Relaxed structures from a DFT study of an O vacancy in amorphous In-Ga-Zn oxide (In:Ga:Zn = 2:3:1)

They can include metastable forms and reference structures, such as a clean host or a free molecule. Learned potentials proposed many of the starting structures, and made any amorphous part.

A periodic cell (Ga36In24O101Zn12, charge +2), relaxed in r2SCAN:
173
Lattice="13.0351 0 0 0 13.0351 0 0 0 13.0351" pbc="T T T"
O 2.487 10.01 0.032
Ga 1.852 1.049 0.117
O 6.504 4.961 0.139
O 4.212 7.406 0.07
O 11.32 6.862 0.178
Ga 5.544 3.414 0.281
O 3.654 0.988 0.454
Ga 3.61 5.684 0.516
Ga 0.096 6.119 0.498
O 5.139 10.184 0.626
O 8.38 10.339 0.858
O 8.447 0.145 0.97
O 12.575 4.264 0.955
In 6.716 11.635 1.046
O 8.064 7.561 1.198
O 1.92 5.605 1.311
Zn 9.732 6.569 1.324
In 0.829 10.841 1.271
O 9.755 4.639 1.374
O 12.138 9.63 1.362
Ga 12.082 1.178 1.476
O 0.819 1.673 1.521
Ga 4.432 8.706 1.495
O 11.916 12.384 1.452
In 9.964 11.672 1.563
In 6.524 6.207 1.902
O 5.567 2.771 2.016
In 1.298 3.649 2.034
Ga 4.392 1.282 2.138
Zn 7.3 1.468 2.055
O 4.511 5.598 2.122
O 5.869 0.099 2.161
O 12.899 6.837 2.531
O 5.876 8.188 2.546
O 2.917 8.659 2.534
O 11.048 2.134 2.629
In 11.228 4.248 2.806
In 8.172 9.085 2.755
O 2.986 2.746 2.908
In 11.631 8.429 2.996
In 1.865 6.965 3.064
O 10.108 10.154 3.055
O 7.214 10.966 3.143
O 9.817 7.402 3.164
Zn 4.379 4.137 3.305
O 1.093 11.055 3.303
O 3.705 0.262 3.546
O 8.188 2.344 3.465
O 7.319 5.421 3.616
O 9.606 12.782 3.556
O 0.096 4.019 3.682
Ga 9.784 1.561 3.853
Zn 5.273 12.114 3.926
In 2.647 9.987 4.248
Ga 2.605 1.482 4.29
Ga 8.086 12.086 4.318
Zn 5.631 8.728 4.433
O 4.617 10.366 4.392
Zn 7.131 3.623 4.476
O 2.465 5.509 4.474
O 0.883 0.89 4.566
O 10.232 4.797 4.656
In 8.768 6.375 4.682
Ga 10.743 10.812 4.671
O 7.664 8.563 4.779
Ga 0.576 12.138 4.755
O 5.231 3.686 4.91
O 11.84 9.278 4.908
Ga 0.838 4.825 5.12
O 1.914 8.186 5.109
O 6.691 12.967 5.061
O 11.861 12.079 5.33
O 10.36 1.969 5.57
O 9.108 11.052 5.568
O 5.209 7.362 5.746
O 1.856 11.267 5.827
O 2.744 2.277 5.929
O 0.03 6.277 5.912
Ga 9.828 3.667 6.105
In 3.247 6.797 6.107
Zn 0.688 1.917 6.24
In 0.034 8.337 6.246
Ga 7.93 9.727 6.172
Ga 4.128 3.458 6.302
O 8.002 3.799 6.261
Zn 11.103 0.452 6.585
O 0.391 3.798 6.579
O 8.249 6.745 6.705
O 6.487 10.734 6.725
Ga 6.228 12.65 6.835
O 4.394 12.832 6.918
O 3.225 4.898 7.103
Ga 6.392 6.953 7.112
Ga 3.039 11.585 7.178
Ga 12.099 5.693 7.384
O 11.297 7.396 7.418
O 12.725 0.884 7.477
O 10.714 4.478 7.576
O 8.976 9.321 7.636
O 6.959 0.946 7.849
O 4.921 2.772 7.795
Ga 9.54 7.534 7.804
O 3.678 9.974 7.871
O 9.799 12.806 7.857
In 6.912 3.448 8.002
O 5.833 5.447 7.968
O 0.868 8.883 8.022
Zn 9.892 10.959 7.953
O 3.385 7.241 8.186
Ga 5.497 10.067 8.214
In 1.632 4.081 8.26
O 6.318 8.414 8.324
In 3.791 1.198 8.506
O 2.448 12.569 8.614
Ga 8.555 0.774 8.674
O 1.885 2.137 8.844
O 8.936 2.559 8.786
O 0.208 5.483 8.854
Ga 4.206 5.683 8.918
Ga 2.575 8.763 8.924
Ga 0.311 1.198 9.145
O 5.923 11.58 9.151
In 10.612 3.474 9.42
O 11.075 10.613 9.374
O 9.047 7.201 9.529
In 12.704 9.486 9.623
Zn 7.656 8.597 9.684
O 2.952 4.561 9.836
O 12.309 2.496 9.986
O 6.844 3.879 10.053
O 1.741 10.139 10.144
Ga 2.048 11.95 10.28
O 0.403 12.826 10.341
Ga 0.654 6.424 10.409
O 12.22 7.585 10.421
O 8.103 0.342 10.507
O 2.028 7.685 10.496
O 4.127 1.756 10.56
O 4.936 6.21 10.562
Ga 6.979 11.805 10.584
O 4.328 9.435 10.822
O 8.025 10.26 10.757
Zn 9.988 10.501 10.926
Zn 7.264 2.307 10.984
Ga 3.105 3.238 11.109
In 10.434 6.763 11.08
O 10.897 4.524 11.228
In 6.891 5.613 11.162
Ga 4.873 7.825 11.378
O 6.776 7.817 11.397
O 3.476 12.234 11.399
O 0.6 5.279 11.816
Ga 1.604 8.995 11.82
O 12.764 10.097 11.785
Ga 4.727 0.627 11.941
O 1.609 2.438 11.936
In 12.686 3.359 11.936
O 10.17 8.812 11.945
O 8.877 2.724 12.042
O 8.786 5.87 12.016
In 12.327 12.335 12.03
O 5.953 12.163 12.094
Ga 4.082 10.673 12.193
O 10.313 11.944 12.189
In 9.463 0.809 12.303
O 6.084 1.885 12.45
Ga 9.551 4.295 12.626
In 8.152 8.804 12.551
O 11.607 1.465 12.674
O 3.881 4.062 12.658
Ga 11.94 8.676 12.803
O 0.649 7.851 12.928
O 1.145 12.421 12.963

A periodic cell (Ga36In24O101Zn12, charge +2), relaxed in HSE06:
173
Lattice="13.0351 0 0 0 13.0351 0 0 0 13.0351" pbc="T T T"
O 2.43 10.02 0.045
Ga 1.841 1.062 0.11
O 4.21 7.398 0.092
O 6.495 4.966 0.151
O 11.315 6.859 0.175
Ga 5.539 3.415 0.27
O 3.641 0.986 0.44
Ga 3.611 5.676 0.534
Ga 0.09 6.113 0.49
O 5.096 10.204 0.658
O 12.574 4.264 0.947
O 8.375 10.343 0.855
O 8.452 0.137 0.961
In 6.708 11.623 1.037
O 8.068 7.569 1.215
O 1.919 5.596 1.315
Zn 9.734 6.57 1.332
In 0.802 10.869 1.286
O 9.766 4.643 1.368
O 12.162 9.613 1.364
Ga 12.076 1.172 1.464
O 0.805 1.692 1.507
Ga 4.432 8.699 1.514
O 11.895 12.384 1.472
In 9.948 11.688 1.572
In 6.526 6.208 1.915
O 5.553 2.748 1.992
In 1.278 3.654 2.043
O 5.875 0.085 2.145
Ga 4.398 1.256 2.111
Zn 7.305 1.455 2.061
O 4.527 5.577 2.122
O 12.911 6.862 2.519
O 5.877 8.175 2.543
O 11.046 2.127 2.626
O 2.925 8.635 2.558
In 11.211 4.227 2.799
In 8.19 9.092 2.758
O 2.962 2.756 2.904
In 11.64 8.432 2.994
O 10.118 10.163 3.044
In 1.858 6.96 3.058
O 7.223 10.958 3.128
O 9.831 7.415 3.172
Zn 4.396 4.094 3.283
O 1.111 11.06 3.305
O 3.712 0.273 3.526
O 8.188 2.345 3.466
O 9.587 12.791 3.547
O 7.341 5.436 3.617
O 0.073 4.055 3.668
Ga 9.781 1.561 3.852
Zn 5.263 12.105 3.918
Ga 2.618 1.488 4.279
In 2.641 9.973 4.254
Ga 8.083 12.074 4.307
Zn 5.637 8.727 4.428
O 4.603 10.357 4.378
Zn 7.152 3.637 4.494
O 2.433 5.536 4.483
O 0.91 0.885 4.584
O 10.217 4.792 4.647
In 8.783 6.387 4.677
Ga 10.752 10.806 4.665
O 7.67 8.58 4.772
Ga 0.592 12.139 4.758
O 5.246 3.698 4.903
O 11.847 9.271 4.901
O 6.687 12.95 5.047
Ga 0.815 4.838 5.115
O 1.912 8.19 5.13
O 11.872 12.072 5.314
O 9.115 11.051 5.546
O 10.355 1.97 5.564
O 5.205 7.371 5.755
O 1.876 11.271 5.823
O 2.796 2.255 5.923
O -0.001 6.274 5.919
Ga 9.837 3.667 6.1
In 3.252 6.794 6.1
In 0.03 8.325 6.238
Ga 7.939 9.739 6.167
Zn 0.749 1.906 6.275
Ga 4.154 3.459 6.297
O 8.016 3.788 6.292
Zn 11.115 0.454 6.579
O 0.437 3.794 6.566
O 8.252 6.762 6.69
O 6.496 10.74 6.723
Ga 6.236 12.656 6.821
O 4.407 12.825 6.941
O 3.248 4.898 7.088
Ga 6.396 6.96 7.109
Ga 3.046 11.586 7.184
Ga 12.09 5.703 7.403
O 11.279 7.39 7.418
O 12.728 0.89 7.481
O 10.738 4.45 7.577
O 8.993 9.334 7.616
O 6.983 0.924 7.843
O 4.95 2.762 7.784
Ga 9.529 7.55 7.808
O 3.678 9.979 7.888
O 9.81 12.805 7.856
In 6.919 3.465 8.021
O 5.838 5.46 7.971
O 0.842 8.891 8.011
Zn 9.918 10.96 7.971
In 1.656 4.107 8.245
O 3.365 7.236 8.177
Ga 5.503 10.07 8.201
O 6.33 8.423 8.316
In 3.783 1.217 8.486
O 2.458 12.581 8.608
Ga 8.565 0.763 8.681
O 1.876 2.152 8.787
O 8.932 2.546 8.846
O 0.221 5.484 8.846
Ga 4.216 5.702 8.921
Ga 2.548 8.759 8.906
Ga 0.315 1.211 9.144
O 5.939 11.544 9.174
In 10.622 3.461 9.416
O 11.084 10.607 9.396
O 9.046 7.221 9.533
In 12.696 9.466 9.623
Zn 7.635 8.591 9.709
O 2.979 4.549 9.819
O 12.306 2.493 9.995
O 6.864 3.904 10.059
O 1.724 10.146 10.127
Ga 2.058 11.949 10.262
O 0.424 12.844 10.343
Ga 0.627 6.429 10.412
O 12.185 7.569 10.394
O 8.12 0.322 10.511
O 4.091 1.739 10.546
O 1.984 7.701 10.474
O 4.946 6.232 10.56
Ga 6.983 11.794 10.602
O 8.028 10.25 10.783
O 4.29 9.422 10.88
Zn 9.99 10.494 10.947
Zn 7.293 2.322 10.983
Ga 3.109 3.24 11.108
In 10.417 6.764 11.086
O 10.883 4.511 11.219
In 6.879 5.616 11.187
Ga 4.872 7.826 11.41
O 6.774 7.819 11.431
O 3.46 12.222 11.415
O 0.58 5.274 11.805
Ga 1.581 9.009 11.81
O 12.756 10.084 11.774
Ga 4.716 0.621 11.926
O 1.606 2.449 11.928
In 12.683 3.36 11.935
O 8.782 5.86 12.011
O 10.167 8.802 11.961
In 12.332 12.336 12.003
O 8.871 2.71 12.094
O 5.956 12.174 12.101
Ga 4.032 10.665 12.23
O 10.335 11.955 12.183
In 9.466 0.799 12.303
O 6.055 1.904 12.406
O 3.883 4.073 12.648
Ga 9.553 4.293 12.624
In 8.161 8.8 12.567
O 11.603 1.458 12.668
Ga 11.942 8.669 12.808
O 0.634 7.83 12.888
O 1.108 12.442 12.985

A periodic cell (Ga36In24O101Zn12, charge +2), relaxed in r2SCAN:
173
Lattice="13.0351 0 0 0 13.0351 0 0 0 13.0351" pbc="T T T"
Ga 1.836 1.139 0.109
O 2.457 10.198 0.11
O 6.913 4.699 0.244
O 11.536 6.904 0.187
O 4.179 7.326 0.181
Ga 5.573 3.409 0.298
O 3.636 0.955 0.45
Ga 3.549 5.609 0.61
Ga 0.031 5.892 0.712
O 5.192 10.175 0.697
O 8.573 10.33 0.931
O 8.416 0.09 1.051
O 12.545 4.124 1.066
O 12.117 9.587 1.122
In 0.662 11.038 1.08
In 6.798 11.576 1.052
Zn 9.85 6.654 1.171
O 8.13 7.589 1.155
Ga 12.167 1.191 1.542
O 9.652 4.761 1.474
O 1.919 5.578 1.478
O 0.904 1.705 1.605
Ga 4.461 8.681 1.554
In 10.086 11.658 1.686
O 11.981 12.419 1.708
In 6.64 6.206 1.9
O 5.557 2.623 1.997
O 4.742 5.335 1.973
Ga 4.357 1.165 2.164
Zn 7.253 1.367 2.199
O 5.833 13.009 2.201
In 1.279 3.648 2.325
O 12.794 6.624 2.475
O 2.912 8.612 2.523
O 11.051 2.122 2.64
O 5.909 8.125 2.569
In 11.129 4.226 2.808
In 11.693 8.451 2.812
In 8.29 9.053 2.787
O 1.313 11.423 3.05
O 9.887 7.442 3.109
O 7.259 10.88 3.148
O 2.995 2.835 3.165
O 10.32 10.124 3.234
Zn 4.565 4.002 3.284
In 1.617 7.21 3.267
O 8.243 2.315 3.491
O 7.422 5.442 3.625
O 9.55 12.769 3.56
O 3.757 0.364 3.715
Ga 9.839 1.51 3.868
O 12.949 3.962 3.878
O 0.255 8.893 3.993
Zn 5.233 12.084 3.99
In 2.534 10.035 4.109
O 4.561 10.336 4.32
Ga 8.079 12.014 4.332
Zn 5.637 8.738 4.442
Zn 7.288 3.672 4.482
Ga 0.62 12.31 4.538
O 0.939 1.089 4.612
Ga 2.712 1.584 4.582
O 2.14 5.671 4.589
O 10.26 4.818 4.682
In 8.867 6.433 4.659
O 7.758 8.495 4.81
O 5.405 3.772 4.931
Ga 10.802 10.775 4.902
O 11.896 12.231 5.109
O 6.729 12.929 5.138
Ga 0.476 5.126 5.184
O 2.25 8.307 5.385
O 10.636 1.997 5.5
O 5.297 7.214 5.622
O 9.049 11.043 5.596
O 1.786 11.332 5.703
Zn 12.906 2.245 5.752
Ga 9.957 3.65 6.108
O 12.61 6.493 6.073
In 3.345 6.726 6.1
In 0.171 8.583 6.071
Ga 8.002 9.65 6.237
O 3.082 2.192 6.265
O 8.138 3.654 6.265
O 11.389 9.663 6.258
Ga 4.459 3.433 6.397
Zn 11.101 0.289 6.617
O 0.386 3.936 6.565
O 6.407 10.515 6.627
O 8.29 6.563 6.701
Ga 6.272 12.396 6.835
O 4.48 12.691 6.909
Ga 6.431 6.808 7
Ga 3.019 11.554 7.035
O 3.45 4.84 7.118
O 12.567 1.219 7.364
O 10.821 4.264 7.633
Ga 12.034 5.714 7.683
O 3.569 9.9 7.717
O 5.351 2.535 7.752
O 8.907 9.245 7.783
Zn 10.401 10.592 7.765
O 9.922 12.525 7.872
O 5.916 5.366 8.01
Ga 9.259 7.435 8.005
O 0.78 8.587 8.044
Ga 5.37 9.769 8
In 7.148 3.566 8.063
In 1.753 4.067 8.114
O 3.475 7.2 8.198
O 6.299 8.203 8.194
In 3.747 1.265 8.3
O 2.466 12.625 8.431
O 10.937 6.967 8.48
O 6.985 12.842 8.463
O 8.903 2.252 8.668
Ga 8.682 0.437 8.773
Ga 2.503 8.659 8.777
O 0.385 5.461 8.911
Ga 0.335 1.21 8.953
O 1.871 2.211 8.96
Ga 4.282 5.69 8.968
In 10.566 3.185 9.43
O 11.235 10.58 9.465
O 5.941 10.517 9.554
O 8.542 7.175 9.687
Zn 7.375 8.969 9.7
In 12.77 9.337 9.669
O 3.008 4.571 9.806
O 1.825 10.166 9.893
O 0.426 12.701 9.982
O 7.272 4.007 10.071
Ga 2.117 11.971 10.098
O 12.103 1.969 10.198
Ga 6.927 11.811 10.412
O 4.103 1.763 10.468
Ga 0.731 6.354 10.5
O 2.039 7.671 10.543
O 8.165 0.343 10.649
O 5.066 6.237 10.579
In 10.448 6.599 10.731
O 12.321 7.522 10.728
O 11.161 4.559 10.817
In 7.156 5.945 10.786
O 8.154 10.433 10.902
Zn 10.064 10.654 10.934
Zn 7.341 2.338 10.973
Ga 3.09 3.232 11.066
O 3.972 9.33 11.178
O 3.441 12.256 11.332
Ga 4.84 7.787 11.522
O 6.689 8.01 11.512
In 12.276 0.023 11.581
Ga 2.002 9.256 11.607
O 10.2 8.77 11.756
O 0.136 9.726 11.792
Ga 4.707 0.665 11.868
O 1.559 2.523 11.925
In 12.587 3.434 11.963
O 0.697 5.342 12.025
O 8.919 5.903 12.006
O 5.881 12.136 12.022
O 8.966 2.77 12.059
O 10.539 12.101 12.165
Ga 4.169 10.819 12.303
In 9.392 0.812 12.424
O 6.069 1.916 12.357
In 8.261 8.868 12.511
O 3.953 4.076 12.617
Ga 11.89 8.624 12.55
O 11.567 1.623 12.831
O 0.917 12.649 12.752
Ga 8.769 4.327 12.976

A periodic cell (Ga36In24O101Zn12, charge +2), relaxed in r2SCAN:
173
Lattice="13.0351 0 0 0 13.0351 0 0 0 13.0351" pbc="T T T"
O 11.347 6.76 0.01
Ga 1.816 1.138 0.082
O 4.165 7.319 0.209
O 2.469 10.189 0.183
Ga 5.563 3.342 0.26
O 6.891 4.622 0.288
O 3.611 0.943 0.425
Ga 0.026 5.938 0.465
Ga 3.599 5.567 0.582
O 5.203 10.132 0.766
O 8.378 0.04 1.041
O 12.493 4.213 0.974
O 8.592 10.236 0.971
In 0.603 11 1.03
O 11.748 9.793 1.091
In 6.827 11.498 1.121
Zn 9.854 6.546 1.215
O 8.168 7.5 1.21
O 9.557 4.653 1.432
O 1.955 5.495 1.417
O 0.194 7.466 1.504
Ga 12.163 1.188 1.555
O 0.892 1.746 1.568
Ga 4.535 8.622 1.612
In 10.203 11.491 1.619
O 12.016 12.433 1.774
In 6.675 6.12 1.949
O 5.498 2.588 1.977
O 4.746 5.344 1.995
Ga 4.38 1.091 2.104
Zn 7.265 1.317 2.234
O 5.832 12.964 2.209
In 1.189 3.692 2.263
O 6.012 8.093 2.608
O 3.09 8.514 2.712
O 11.202 2.145 2.787
In 11.008 4.224 2.796
In 11.746 8.521 2.784
In 8.301 8.991 2.81
In 1.64 7.092 2.952
O 10.072 7.294 3.101
O 1.158 11.211 3.083
O 7.25 10.8 3.174
O 2.835 3.01 3.295
Zn 4.519 3.967 3.258
O 10.313 10.054 3.332
O 8.301 2.309 3.46
O 12.906 4.749 3.519
O 9.565 12.734 3.481
O 3.673 0.413 3.647
O 7.491 5.429 3.681
Ga 9.876 1.454 3.877
O 0.289 8.475 4.042
Zn 5.153 12.113 3.995
In 2.515 9.97 4.179
Ga 8.085 12.003 4.267
Zn 5.65 8.79 4.438
O 4.541 10.368 4.361
O 0.875 1.089 4.543
Zn 7.316 3.642 4.495
Ga 0.582 12.295 4.505
Ga 2.643 1.635 4.55
O 2.095 5.928 4.618
O 10.242 4.751 4.729
In 8.929 6.437 4.715
O 5.415 3.713 4.882
O 7.863 8.49 4.851
Ga 10.779 10.785 4.96
O 6.711 12.969 4.974
O 11.871 12.245 5.129
Ga 0.445 5.277 5.169
O 10.61 1.932 5.545
O 5.304 7.287 5.632
O 9.038 11.119 5.611
O 1.79 11.424 5.675
Zn 12.906 2.131 5.826
O 2.264 8.607 5.764
In 3.322 6.882 6.093
O 3.03 2.224 6.243
Ga 9.947 3.591 6.155
O 12.533 6.503 6.181
In 0.171 8.556 6.159
Ga 4.395 3.496 6.326
O 8.126 3.596 6.298
O 0.446 3.88 6.332
Ga 8.026 9.705 6.257
O 11.429 9.695 6.306
O 6.441 10.614 6.609
Zn 11.058 0.25 6.671
O 8.283 6.565 6.741
Ga 6.251 12.518 6.691
O 4.439 12.736 6.783
O 3.422 4.93 7.031
Ga 6.419 6.869 7.022
Ga 3.012 11.581 7.014
O 12.546 1.16 7.418
O 10.861 4.185 7.659
O 5.217 2.678 7.758
Ga 11.963 5.708 7.754
O 8.949 9.275 7.786
Zn 10.459 10.582 7.85
O 3.608 10.017 7.86
In 1.75 4.052 7.976
O 5.927 5.434 8.05
Ga 9.228 7.46 8.046
Ga 5.42 9.896 8.004
O 9.907 12.492 7.953
In 7.084 3.523 8.059
O 6.894 0.27 8.155
O 3.488 7.253 8.209
O 6.312 8.306 8.184
O 0.751 8.578 8.16
In 3.754 1.278 8.258
O 2.507 12.63 8.456
O 10.869 6.922 8.575
Ga 8.59 0.425 8.714
O 8.865 2.248 8.769
O 0.4 5.418 8.848
Ga 2.508 8.704 8.792
O 1.853 2.239 8.917
Ga 4.254 5.715 8.947
Ga 0.346 1.212 8.99
In 10.522 3.16 9.492
O 6.115 10.683 9.495
O 11.277 10.62 9.563
O 2.982 4.567 9.731
O 8.493 7.247 9.715
Zn 7.361 8.988 9.752
In 12.778 9.335 9.798
O 1.796 10.162 9.995
O 0.455 12.71 10.014
O 7.143 3.976 10.065
Ga 2.14 11.964 10.113
O 12.088 1.94 10.231
O 4.074 1.744 10.446
Ga 0.799 6.346 10.41
O 8.086 0.247 10.61
O 5.012 6.246 10.584
O 2.11 7.658 10.574
In 7.1 5.949 10.68
O 12.382 7.481 10.732
Ga 6.963 11.742 10.688
O 11.161 4.547 10.826
In 10.461 6.591 10.808
Zn 7.309 2.288 10.901
Ga 3.064 3.232 10.999
Zn 10.064 10.619 11
O 8.159 10.365 11.07
O 4.003 9.363 11.221
O 3.446 12.234 11.367
Ga 4.818 7.783 11.547
O 6.663 8 11.541
In 12.245 0.044 11.572
O 10.22 8.736 11.742
Ga 2.038 9.209 11.681
Ga 4.673 0.648 11.848
O 1.549 2.501 11.881
In 12.581 3.413 11.944
O 0.754 5.287 11.905
O 8.823 5.844 11.925
O 8.959 2.727 11.956
O 0.174 9.625 11.988
O 5.839 12.096 12.156
O 10.528 12.099 12.205
O 6.069 1.854 12.324
In 9.343 0.786 12.441
Ga 4.157 10.814 12.403
O 3.962 4.045 12.573
In 8.289 8.742 12.551
Ga 11.858 8.555 12.668
O 0.881 12.648 12.759
O 11.522 1.619 12.869
Ga 8.71 4.279 12.895

A periodic cell (Ga36In24O101Zn12, charge +2), relaxed in HSE06:
173
Lattice="13.0351 0 0 0 13.0351 0 0 0 13.0351" pbc="T T T"
O 11.34 6.79 0.025
Ga 1.804 1.163 0.088
Ga 5.593 3.346 0.223
O 4.152 7.321 0.225
O 2.456 10.205 0.171
O 6.911 4.628 0.311
O 3.607 0.954 0.378
Ga 13.023 5.936 0.499
Ga 3.599 5.57 0.614
O 5.195 10.133 0.766
O 8.402 0.013 0.988
O 12.488 4.212 0.998
O 8.617 10.226 0.98
In 0.607 11.011 1.044
O 11.778 9.783 1.106
In 6.856 11.468 1.082
O 8.172 7.503 1.228
Zn 9.866 6.558 1.262
O 9.597 4.667 1.448
O 1.96 5.493 1.442
Ga 12.138 1.199 1.56
O 0.862 1.765 1.559
O 0.149 7.404 1.595
Ga 4.522 8.627 1.623
In 10.194 11.503 1.646
O 12 12.439 1.726
O 5.523 2.563 1.917
Ga 4.436 1.057 2.017
O 4.765 5.34 1.996
In 6.678 6.126 1.962
O 5.878 12.939 2.136
Zn 7.294 1.301 2.166
In 1.188 3.696 2.269
O 5.994 8.076 2.595
O 3.058 8.522 2.696
O 11.138 2.116 2.786
In 11.004 4.18 2.84
In 11.742 8.529 2.804
In 8.325 8.99 2.824
In 1.633 7.098 2.985
O 10.046 7.331 3.143
O 7.252 10.784 3.149
O 1.16 11.179 3.086
O 2.872 2.951 3.174
Zn 4.55 3.921 3.208
O 10.321 10.066 3.336
O 8.247 2.326 3.419
O 9.521 12.733 3.44
O 3.729 0.329 3.527
O 12.903 4.642 3.581
O 7.463 5.43 3.698
Ga 9.793 1.45 3.874
Zn 5.206 12.036 3.902
O 0.265 8.469 4.068
In 2.527 9.955 4.194
O 4.548 10.325 4.34
Ga 8.082 11.976 4.258
Ga 2.723 1.552 4.387
Zn 5.667 8.75 4.434
O 0.959 1.034 4.496
Zn 7.278 3.627 4.516
Ga 0.591 12.265 4.504
O 2.078 5.919 4.623
O 10.204 4.736 4.739
In 8.904 6.42 4.725
O 7.834 8.508 4.848
O 5.36 3.639 4.869
O 6.692 12.931 4.935
Ga 10.791 10.787 4.97
O 11.882 12.24 5.094
Ga 0.451 5.24 5.201
O 10.307 1.861 5.588
O 9.042 11.112 5.6
O 5.284 7.273 5.651
O 1.82 11.414 5.672
O 2.253 8.578 5.758
Zn 0.61 2.06 6.091
O 2.939 2.167 6.113
In 3.313 6.864 6.1
Ga 9.892 3.567 6.162
O 12.538 6.481 6.2
In 0.162 8.538 6.167
Ga 4.291 3.462 6.282
O 8.069 3.677 6.335
Ga 8.023 9.712 6.261
O 11.449 9.71 6.309
O 0.513 3.923 6.445
Zn 11.116 0.363 6.594
O 6.449 10.638 6.62
O 8.268 6.617 6.737
Ga 6.249 12.545 6.667
O 4.443 12.745 6.842
O 3.392 4.914 7.014
Ga 6.409 6.885 7.034
Ga 3.014 11.587 7.029
O 12.676 1.1 7.381
O 10.86 4.151 7.643
O 5.132 2.683 7.723
Ga 11.941 5.684 7.755
O 8.964 9.291 7.774
Zn 10.464 10.641 7.834
O 3.611 10.019 7.868
O 9.981 12.566 7.927
Ga 5.425 9.926 8.005
O 6.954 0.364 8.056
In 7.002 3.52 8.057
In 1.76 4.176 8.104
O 5.903 5.455 8.054
Ga 9.213 7.482 8.059
O 3.444 7.23 8.217
O 6.296 8.327 8.188
O 0.742 8.606 8.161
In 3.733 1.276 8.288
O 2.493 12.634 8.463
O 10.82 6.858 8.587
Ga 8.629 0.454 8.67
O 1.846 2.263 8.823
Ga 2.496 8.707 8.788
O 8.837 2.284 8.862
O 0.349 5.457 8.911
Ga 0.349 1.223 9.012
Ga 4.276 5.748 8.983
In 10.538 3.179 9.482
O 6.136 10.72 9.48
O 11.265 10.6 9.555
O 8.471 7.265 9.724
O 3.022 4.585 9.78
Zn 7.332 8.993 9.778
In 12.781 9.357 9.798
O 1.795 10.172 9.995
O 7.059 3.992 10.053
Ga 2.145 11.966 10.119
O 0.48 12.747 10.056
O 12.095 1.965 10.213
O 4.028 1.741 10.444
Ga 0.743 6.394 10.459
O 8.108 0.227 10.57
O 5.035 6.279 10.601
O 2.07 7.679 10.578
In 7.109 5.95 10.685
O 12.329 7.52 10.73
Ga 6.982 11.746 10.696
O 11.146 4.54 10.847
In 10.446 6.587 10.814
Zn 7.363 2.304 10.861
Ga 3.092 3.251 11.048
Zn 10.053 10.621 10.99
O 8.146 10.359 11.098
O 4.001 9.354 11.234
O 3.468 12.22 11.35
In 12.265 0.056 11.6
Ga 4.833 7.794 11.587
O 6.672 8.003 11.574
Ga 2.03 9.224 11.678
Ga 4.677 0.645 11.823
O 10.199 8.742 11.752
O 1.546 2.53 11.886
O 0.714 5.319 11.934
O 8.822 5.823 11.912
O 8.94 2.72 12.011
In 12.571 3.428 11.962
O 0.167 9.622 11.981
O 5.848 12.098 12.148
O 10.543 12.123 12.152
O 6.062 1.872 12.255
In 9.348 0.774 12.399
Ga 4.152 10.811 12.404
O 3.981 4.063 12.585
In 8.296 8.736 12.571
Ga 11.835 8.578 12.66
O 0.894 12.658 12.78
O 11.536 1.632 12.856
Ga 8.725 4.286 12.928
